{"formula": "amorphous In-Ga-Zn-O (In:Ga:Zn = 10:1:1)", "case": "O atom (bonded to 3 In; 3.63 Å from the defect) at an O vacancy with one H 2.1 Å away (charge -1; as H on metal; the missing O was bonded to 3 In and 1 Zn; the metals nearest to the vacant site are In at 1.6 Å, In at 1.8 Å, Zn at 2.4 Å, In at 2.8 Å and In at 3.5 Å)", "xc": "HSE06 on r2SCAN geometries", "remark": "such values missed their lab check; a learned potential made the glass; it may ionize in a larger cell; metals trap two of the electrons, and in HSE06 such forms are almost never as stable as charge +1", "¹⁷O NMR quadrupolar coupling parameter C_Q [MHz]": -5.09}
{"formula": "amorphous In-Ga-Zn-O (In:Ga:Zn = 2:3:1)", "case": "O atom (bonded to 1 In, 2 Ga and 1 Zn; 2.89 Å from the defect) at interstitial H (charge -1; as a hydroxyl; nearest metals Ga at 2.5 Å, In at 2.7 Å, Ga at 2.9 Å, In at 2.9 Å and Ga at 3.1 Å)", "xc": "HSE06 on r2SCAN geometries", "remark": "such values missed their lab check; a learned potential made the glass; metals trap two of the electrons, and in HSE06 such forms are almost never as stable as charge +1", "¹⁷O NMR quadrupolar coupling parameter C_Q [MHz]": 4.22}
{"formula": "a-GaZnO (Ga:Zn = 1:1)", "case": "O atom (bonded to 2 Ga and 1 Zn; 3.51 Å from the defect) at interstitial H (charge +1; as a hydroxyl; nearest metals Zn at 2.5 Å, Ga at 2.5 Å, Ga at 2.5 Å, Ga at 2.6 Å and Zn at 2.8 Å)", "xc": "r2SCAN", "remark": "such values missed their lab check; a learned potential made the glass; includes a lasting rearrangement of the glass", "¹⁷O NMR quadrupolar coupling parameter C_Q [MHz]": 5.30, "asymmetry parameter of the nuclear quadrupole interaction": 0.42}
{"formula": "a-InGaO (In:Ga = 3:1)", "case": "O atom (bonded to 3 In at 2.06 to 2.09 Å) (the higher in coupling of 2 such), defect-free, quenched sample 7", "xc": "HSE06 on r2SCAN geometries", "remark": "such values missed their lab check; a learned potential made the glass", "¹⁷O NMR quadrupolar coupling parameter C_Q [MHz]": 5.76}
{"formula": "a-GaZnO (Ga:Zn = 1:5)", "case": "O atom (bonded to 4 Zn; 3.42 Å from the defect) at interstitial H (charge +1; as a hydroxyl; nearest metals Zn at 2.3 Å, Zn at 2.3 Å, Zn at 2.4 Å, Zn at 2.6 Å and Zn at 2.9 Å)", "xc": "LAK on r2SCAN geometries", "remark": "such values missed their lab check; a learned potential made the glass", "¹⁷O NMR quadrupolar coupling parameter C_Q [MHz]": 1.85}
{"formula": "amorphous In-Zn oxide (In:Zn = 1:3)", "case": "O atom (of a hydroxyl; neighbours Zn at 2.00 Å (which has 4 O), Zn at 2.01 Å (4 O), In at 2.24 Å (3 O); H at 1.006 Å; 1.01 Å from the defect) at interstitial H (charge -1; as a hydroxyl; nearest metals Zn at 2.3 Å, Zn at 2.4 Å, Zn at 2.4 Å, In at 2.7 Å and Zn at 2.8 Å)", "xc": "r2SCAN", "remark": "such values missed their lab check; a learned potential made the glass; it may ionize in a larger cell; metals trap two of the electrons, and in HSE06 such forms are almost never as stable as charge +1; includes a lasting rearrangement of the glass", "¹⁷O NMR quadrupolar coupling parameter C_Q [MHz]": -3.61, "asymmetry parameter of the nuclear quadrupole interaction": 0.56}
{"formula": "amorphous In-Ga-Zn-O (In:Ga:Zn = 1:3:2)", "case": "O atom (bonded to 2 Ga and 1 Zn; 2.98 Å from the defect) at interstitial H (charge -1; as H on metal; nearest metals Zn at 1.8 Å, In at 2.0 Å, Zn at 2.6 Å, Ga at 2.8 Å and Ga at 2.9 Å)", "xc": "r2SCAN", "remark": "such values missed their lab check; a learned potential made the glass; usually not the lowest form at this charge", "¹⁷O NMR quadrupolar coupling parameter C_Q [MHz]": 5.50, "asymmetry parameter of the nuclear quadrupole interaction": 0.34}
{"formula": "a-GaZnO (Ga:Zn = 2:1)", "case": "O atom (bonded to 1 Ga and 2 Zn; 1.61 Å from the defect) at interstitial H (charge +1; as a hydroxyl; nearest metals Ga at 2.4 Å, Ga at 2.6 Å, Zn at 2.6 Å, Ga at 2.6 Å and Zn at 3.2 Å)", "xc": "r2SCAN", "remark": "such values missed their lab check; a learned potential made the glass", "¹⁷O NMR quadrupolar coupling parameter C_Q [MHz]": -3.45, "asymmetry parameter of the nuclear quadrupole interaction": 0.57}
{"formula": "amorphous In-Ga-Zn oxide (In:Ga:Zn = 3:1:1)", "case": "O atom (bonded to 1 In and 2 Ga; 3.69 Å from the defect) at interstitial H (charge +1; as a hydroxyl; nearest metals In at 2.4 Å, Zn at 2.6 Å, In at 2.6 Å, In at 2.9 Å and Ga at 3.0 Å)", "xc": "r2SCAN", "remark": "such values missed their lab check; a learned potential made the glass; the sign means little, as η is near 1", "¹⁷O NMR quadrupolar coupling parameter C_Q [MHz]": 4.81, "asymmetry parameter of the nuclear quadrupole interaction": 0.95}
{"formula": "a-InGaO (In:Ga = 2:1)", "case": "O atom (bonded to 1 In and 2 Ga at 1.87 to 2.17 Å), defect-free, quenched sample 4", "xc": "HSE06 on r2SCAN geometries", "remark": "such values missed their lab check; a learned potential made the glass", "¹⁷O NMR quadrupolar coupling parameter C_Q [MHz]": 5.25}
{"formula": "amorphous In-Ga-Zn-O (In:Ga:Zn = 1:4:1)", "case": "O atom (bonded to 3 Ga; to 3 Ga and 1 Zn without the defect; 3.07 Å from the defect) at an O vacancy (charge +2; the missing O was bonded to 1 In, 1 Ga and 1 Zn; nearest metals Ga at 2.0 Å, Zn at 2.3 Å, In at 2.8 Å, Ga at 3.1 Å and Zn at 3.1 Å)", "xc": "r2SCAN", "remark": "such values missed their lab check; a learned potential made the glass; includes a lasting rearrangement of the glass", "¹⁷O NMR quadrupolar coupling parameter C_Q [MHz]": 5.79, "asymmetry parameter of the nuclear quadrupole interaction": 0.13}
{"formula": "a-GaZnO (Ga:Zn = 5:1)", "case": "O atom (bonded to 3 Ga; 3.64 Å from the defect) at an O vacancy (charge 0; the missing O was bonded to 3 Ga; nearest metals Ga at 1.6 Å, Ga at 1.7 Å, Ga at 2.3 Å, Ga at 3.2 Å and Ga at 3.3 Å)", "xc": "LAK on r2SCAN geometries", "remark": "such values missed their lab check; a learned potential made the glass; includes a lasting rearrangement of the glass", "¹⁷O NMR quadrupolar coupling parameter C_Q [MHz]": 4.79}
{"formula": "a-GaZnO (Ga:Zn = 1:2)", "case": "O atom (bonded to 4 Zn; 3.43 Å from the defect) at interstitial H (charge +1; as a hydroxyl; nearest metals Ga at 2.4 Å, Zn at 2.4 Å, Zn at 2.5 Å, Zn at 2.9 Å and Zn at 3.0 Å)", "xc": "r2SCAN", "remark": "such values missed their lab check; a learned potential made the glass; includes a lasting rearrangement of the glass; the sign means little, as η is near 1", "¹⁷O NMR quadrupolar coupling parameter C_Q [MHz]": 1.46, "asymmetry parameter of the nuclear quadrupole interaction": 0.97}
{"formula": "amorphous In-Ga-Zn oxide (In:Ga:Zn = 2:1:3)", "case": "O atom (neighbours Zn at 1.98 Å (which has 4 O), Ga at 2.05 Å (4 O), In at 2.12 Å (6 O), Zn at 2.13 Å (5 O); 2.41 Å from the defect) at interstitial H (charge -1; as H on metal; nearest metals Ga at 1.6 Å, In at 1.9 Å, Zn at 2.7 Å, Zn at 3.0 Å and Ga at 3.2 Å)", "xc": "r2SCAN", "remark": "such values missed their lab check; a learned potential made the glass; usually not the lowest form at this charge", "¹⁷O NMR quadrupolar coupling parameter C_Q [MHz]": 3.99, "asymmetry parameter of the nuclear quadrupole interaction": 0.30}
{"formula": "a-InGaO (In:Ga = 1:5)", "case": "O atom (bonded to 3 Ga; 3.18 Å from the defect) at interstitial H (charge -1; as H on metal; nearest metals Ga at 1.5 Å, Ga at 2.7 Å, Ga at 2.8 Å, Ga at 2.9 Å and Ga at 3.1 Å)", "xc": "r2SCAN", "remark": "such values missed their lab check; a learned potential made the glass; usually not the lowest form at this charge", "¹⁷O NMR quadrupolar coupling parameter C_Q [MHz]": 5.66, "asymmetry parameter of the nuclear quadrupole interaction": 0.15}
{"formula": "amorphous In-Ga-Zn oxide (In:Ga:Zn = 5:1:6)", "case": "O atom (bonded to 1 In and 3 Zn; 3.81 Å from the defect) at interstitial H (charge -1; as a hydroxyl; nearest metals Zn at 2.3 Å, Zn at 2.6 Å, In at 2.7 Å, In at 2.9 Å and In at 2.9 Å)", "xc": "HSE06 on r2SCAN geometries", "remark": "such values missed their lab check; a learned potential made the glass; it may ionize in a larger cell; metals trap two of the electrons, and in HSE06 such forms are almost never as stable as charge +1; includes a lasting rearrangement of the glass", "¹⁷O NMR quadrupolar coupling parameter C_Q [MHz]": -2.91}
{"formula": "amorphous In-Zn oxide (In:Zn = 1:1)", "case": "O atom (bonded to 2 In and 2 Zn at 2.03 to 2.20 Å), defect-free, quenched sample 7", "xc": "r2SCAN", "remark": "such values missed their lab check; a learned potential made the glass", "¹⁷O NMR quadrupolar coupling parameter C_Q [MHz]": -2.71, "asymmetry parameter of the nuclear quadrupole interaction": 0.67}
{"formula": "a-InZnO (In:Zn = 1:5)", "case": "O atom (neighbours Zn at 1.90 Å (which has 4 O), Zn at 2.02 Å (3 O), In at 2.10 Å (6 O), In at 2.37 Å (4 O); 3.08 Å from the defect) at an O vacancy holding one H (charge -1; as H on metal; the missing O was bonded to 4 Zn; nearest metals Zn at 1.9 Å, Zn at 1.9 Å, Zn at 2.0 Å, Zn at 2.5 Å and In at 3.0 Å)", "xc": "HSE06 on r2SCAN geometries", "remark": "such values missed their lab check; a learned potential made the glass; it may ionize in a larger cell; metals trap two of the electrons, and in HSE06 such forms are almost never as stable as charge +1", "¹⁷O NMR quadrupolar coupling parameter C_Q [MHz]": 2.96, "asymmetry parameter of the nuclear quadrupole interaction": 0.75}
{"formula": "a-InZnO (In:Zn = 5:1)", "case": "O atom (bonded to 3 In and 1 Zn; 2.92 Å from the defect) at an O vacancy with one H 2.8 Å away (charge -1; as H on metal; the missing O was bonded to 2 In and 1 Zn; the metals nearest to the vacant site are In at 1.8 Å, Zn at 1.9 Å, In at 2.5 Å, Zn at 2.7 Å and In at 3.6 Å)", "xc": "r2SCAN", "remark": "such values missed their lab check; a learned potential made the glass; it may ionize in a larger cell; metals trap two of the electrons, and in HSE06 such forms are almost never as stable as charge +1", "¹⁷O NMR quadrupolar coupling parameter C_Q [MHz]": -2.54, "asymmetry parameter of the nuclear quadrupole interaction": 0.74}
{"formula": "amorphous In-Ga-Zn-O (In:Ga:Zn = 1:3:6)", "case": "O atom (bonded to 1 In, 1 Ga and 2 Zn; 2.34 Å from the defect) at an O vacancy holding one H (charge +1; as H on metal; the missing O was bonded to 1 Ga and 3 Zn; nearest metals Zn at 1.6 Å, Ga at 2.3 Å, Zn at 2.5 Å, Ga at 3.0 Å and Zn at 3.2 Å)", "xc": "r2SCAN", "remark": "such values missed their lab check; a learned potential made the glass; the sign means little, as η is near 1", "¹⁷O NMR quadrupolar coupling parameter C_Q [MHz]": -2.37, "asymmetry parameter of the nuclear quadrupole interaction": 0.95}
{"formula": "amorphous In-Ga-Zn-O (In:Ga:Zn = 4:1:1)", "case": "O atom (bonded to 4 In; 2.71 Å from the defect) at two interstitial H from a split H2 (charge 0; as one H on metal and a hydroxyl; the metals nearest to either H are In at 1.8 Å, In at 2.6 Å, In at 2.6 Å, In at 2.6 Å and In at 2.7 Å)", "xc": "r2SCAN", "remark": "such values missed their lab check; a learned potential made the glass", "¹⁷O NMR quadrupolar coupling parameter C_Q [MHz]": 1.73, "asymmetry parameter of the nuclear quadrupole interaction": 0.50}
{"formula": "a-InZnO (In:Zn = 1:2)", "case": "O atom (bonded to 4 Zn; 3.71 Å from the defect) at interstitial H (charge -1; as a hydroxyl; nearest metals Zn at 2.2 Å, Zn at 2.2 Å, Zn at 2.6 Å, In at 2.7 Å and In at 2.9 Å)", "xc": "r2SCAN", "remark": "such values missed their lab check; a learned potential made the glass; it may ionize in a larger cell; metals trap two of the electrons, and in HSE06 such forms are almost never as stable as charge +1", "¹⁷O NMR quadrupolar coupling parameter C_Q [MHz]": 1.87, "asymmetry parameter of the nuclear quadrupole interaction": 0.33}
{"formula": "a-InGaO (In:Ga = 1:1)", "case": "O atom (bonded to 2 In and 2 Ga; 3.42 Å from the defect) at interstitial H (charge +1; as a hydroxyl; nearest metals In at 2.5 Å, Ga at 2.5 Å, Ga at 2.7 Å, Ga at 3.1 Å and Ga at 3.1 Å)", "xc": "LAK on r2SCAN geometries", "remark": "such values missed their lab check; a learned potential made the glass; includes a lasting rearrangement of the glass", "¹⁷O NMR quadrupolar coupling parameter C_Q [MHz]": 2.97}
{"formula": "amorphous-phase In2O3", "case": "O atom (bonded to 3 In; 3.15 Å from the defect) at an O vacancy with one H 2.5 Å away (charge -1; as H on metal; the missing O was bonded to 3 In; the metals nearest to the vacant site are In at 1.7 Å, In at 2.0 Å, In at 2.5 Å, In at 3.3 Å and In at 4.0 Å)", "xc": "HSE06 on r2SCAN geometries", "remark": "such values missed their lab check; a learned potential made the glass; it may ionize in a larger cell; metals trap two of the electrons, and in HSE06 such forms are almost never as stable as charge +1", "¹⁷O NMR quadrupolar coupling parameter C_Q [MHz]": 4.71}
{"formula": "amorphous In-Ga-Zn-O (In:Ga:Zn = 3:2:1)", "case": "O atom (bonded to 3 In and 1 Ga; 3.69 Å from the defect) at interstitial H (charge +1; as a hydroxyl; nearest metals In at 2.4 Å, In at 2.6 Å, Ga at 3.0 Å, In at 3.1 Å and In at 3.3 Å)", "xc": "r2SCAN", "remark": "such values missed their lab check; a learned potential made the glass", "¹⁷O NMR quadrupolar coupling parameter C_Q [MHz]": 2.45, "asymmetry parameter of the nuclear quadrupole interaction": 0.76}
{"formula": "amorphous In-Zn oxide (In:Zn = 2:1)", "case": "O atom (bonded to 3 In and 1 Zn at 2.01 to 2.25 Å), defect-free, quenched sample 7", "xc": "r2SCAN", "remark": "such values missed their lab check; a learned potential made the glass", "¹⁷O NMR quadrupolar coupling parameter C_Q [MHz]": 2.55, "asymmetry parameter of the nuclear quadrupole interaction": 0.29}
{"formula": "a-InGaO (In:Ga = 1:2)", "case": "O atom (bonded to 1 In and 2 Ga; 2.75 Å from the defect) at interstitial H (charge -1; as a hydroxyl; nearest metals Ga at 2.5 Å, Ga at 2.6 Å, In at 2.9 Å, In at 3.1 Å and Ga at 3.3 Å)", "xc": "HSE06 on r2SCAN geometries", "remark": "such values missed their lab check; a learned potential made the glass; it may ionize in a larger cell; metals trap two of the electrons, and in HSE06 such forms are almost never as stable as charge +1", "¹⁷O NMR quadrupolar coupling parameter C_Q [MHz]": 5.82}
{"formula": "amorphous Ga2O3", "case": "O atom (bonded to 3 Ga; 3.94 Å from the defect) at interstitial H (charge -1; as H on metal; nearest metals Ga at 1.6 Å, Ga at 1.8 Å, Ga at 2.8 Å, Ga at 2.9 Å and Ga at 3.0 Å)", "xc": "LAK on r2SCAN geometries", "remark": "such values missed their lab check; a learned potential made the glass; usually not the lowest form at this charge", "¹⁷O NMR quadrupolar coupling parameter C_Q [MHz]": 6.07}